1. a-InGaZnO₄ cooled at a rate of 270 × 10¹² K/s, H atom (of a hydroxyl; nearest O at 0.967 and 2.45 Å; its O has Ga at 1.94 Å (which has 5 O), Zn at 2.05 Å (5 O)) at interstitial H (charge -1; as a hydroxyl; nearest metals Zn at 2.4 Å, Ga at 2.4 Å, Ga at 2.8 Å, Ga at 3.4 Å and Ga at 3.6 Å): LAK on r²SCAN geometries (remark: such values missed their lab check, which had only other elements; a learned potential made the glass; metals trap two of the electrons, and in HSE06 such forms are almost never as stable as charge +1; includes a lasting rearrangement of the glass) ²H quadrupole coupling constant C_Q 0.299 MHz, EFG asymmetry parameter η 0.05